Simulation summary

r2SCAN+rVV10 gives C11H15BF2 (No. 2) a main component Vzz of the EFG tensor at B of 3.34 ×10²¹ V/m², a quadrupole asymmetry parameter for boron of 0.70, an unsigned quadrupole coupling constant (QCC) of B of 3.28 MHz and a highest NQR transition frequency for B of 1.77 MHz.

DFT (r2SCAN) gives Co2Mn (No. 65) an unscreened free-carrier plasma energy ħω_p of 4.46 eV, a minimum principal-axis bare plasma energy ħω_p,min of 4.31 eV, a lowest plasmon energy ħω_pl of 7.58 eV, a LSPR quality factor −ε′/ε″ (λ = 633 nm) of 0.14, a solar absorptivity of the opaque material of 40 % and a visible light transmittance of a 10 nm film of 24 %.

DFT (r2SCAN) predicts that Bi2Hf3Zr2 (No. 12) has a stiffness matrix element C11 of 157 GPa, a stiffness matrix element C12 of 84.4 GPa, a stiffness matrix element C13 of 60.5 GPa, a stiffness matrix element C22 of 138 GPa, a stiffness matrix element C23 of 93.2 GPa and a stiffness matrix element C33 of 158 GPa.

r2SCAN+rVV10 predicts that Fr2Rh3Se4 (Fmmm) has a volume per atom of 28.3 Å³ per atom.